| Compound | Symmetry | Functional | Remark | Result |
|---|---|---|---|---|
| hexagonal Ti6CoBi2 | P-62m | r²SCAN | - | total magnetic moment per atom 0.00 μ_B/atom |
| Y2Be2FeSi2O10 | P21/c | r2SCAN+U | - | conduction-band effective mass at 19° from the c axis 13 mₑ; effective mass of electrons at an angle of 19° to the normal of the (100) plane 24 mₑ; electron effective mass along b 35 mₑ |
| rhombohedral Ta3VSe8 | R-3m | r2SCAN+rVV10 | - | bulk modulus K 37 GPa |
| monoclinic Pr2ScRhO6 | P21/c | HSE06 | 4f levels left out | calculated band-gap energy 3.61 eV |
| CaYCuSeS2 | Cmcm | r²SCAN | - | conduction-band density-of-states effective mass 1.1 mₑ; effective DOS N_c (T = 300 K) 2.9e+19 per cm³; energy separation to the next conduction band 0.26 eV; effective mass of a hole (m*_h) 1.1 mₑ; density of states effective mass of holes 2.3 mₑ; effective valence band density of states (300 K) 8.7e+19 per cm³ |
| monoclinic Na4ScIn3Si8O24 | C2 | r²SCAN | - | formation energy -2.77 eV per atom |
| Ti8SnBi2 | C2/m | r²SCAN | - | calculated band-gap energy 0.00 eV |
| orthorhombic Ba4P | Fdd2 | r2SCAN+rVV10 | - | Ba 5d partial density of states at the Fermi level per eV per Ba atom 0.24; P 3p partial density of states at the Fermi level per eV per P atom 0.044 |